First-principles data

Calculations on pseudobrookite Sc₂TiO₅ with a learned potential, harmonic, on a structure that the potential relaxed and DFT didn't yield a lowest Γ-point optical phonon frequency from a machine-learned potential (negative if imaginary) of 116 cm⁻¹, an ω_max(Γ) (MLIP, no LO-TO splitting) of 808 cm⁻¹, a lowest vibrational wavenumber among modes that double the unit cell (machine-learned force field, negative when imaginary) of 66 cm⁻¹, a largest imaginary phonon frequency from a machine-learning potential (given as negative, 0 if none) of 0 cm⁻¹, a highest phonon frequency from a machine-learned interatomic potential of 911 cm⁻¹ and a first moment of the normalised phonon DOS from a machine-learned potential of 397 cm⁻¹. With a learned potential, harmonic, on a structure that the potential relaxed and DFT didn't, we obtain for SbTeSe4 (P2/m) a lowest Γ-point optical phonon frequency from a machine-learned potential (negative if imaginary) of 48 cm⁻¹, an ω_max(Γ) (MLIP, no LO-TO splitting) of 238 cm⁻¹, a lowest vibrational wavenumber among modes that double the unit cell (machine-learned force field, negative when imaginary) of 21 cm⁻¹, a largest imaginary phonon frequency from a machine-learning potential (given as negative, 0 if none) of 0 cm⁻¹, a highest phonon frequency from a machine-learned interatomic potential of 239 cm⁻¹ and a first moment of the normalised phonon DOS from a machine-learned potential of 111 cm⁻¹. Calculations on Ga₂SiS (I-42d) with a learned potential, harmonic, on a structure that the potential relaxed and DFT didn't yield a lowest Γ-point optical phonon frequency from a machine-learned potential (negative if imaginary) of 83 cm⁻¹, an ω_max(Γ) (MLIP, no LO-TO splitting) of 418 cm⁻¹, a lowest vibrational wavenumber among modes that double the unit cell (machine-learned force field, negative when imaginary) of 67 cm⁻¹, a largest imaginary phonon frequency from a machine-learning potential (given as negative, 0 if none) of 0 cm⁻¹, a highest phonon frequency from a machine-learned interatomic potential of 425 cm⁻¹ and a first moment of the normalised phonon DOS from a machine-learned potential of 228 cm⁻¹. With a learned potential, harmonic, on a structure that the potential relaxed and DFT didn't, we obtain for strontium niobium oxide (Sr₃Nb₂O₈) (R-3m) a lowest Γ-point optical phonon frequency from a machine-learned potential (negative if imaginary) of -113 cm⁻¹, an ω_max(Γ) (MLIP, no LO-TO splitting) of 889 cm⁻¹, a lowest vibrational wavenumber among modes that double the unit cell (machine-learned force field, negative when imaginary) of -113 cm⁻¹, a largest imaginary phonon frequency from a machine-learning potential (given as negative, 0 if none) of -113 cm⁻¹ and a highest phonon frequency from a machine-learned interatomic potential of 948 cm⁻¹.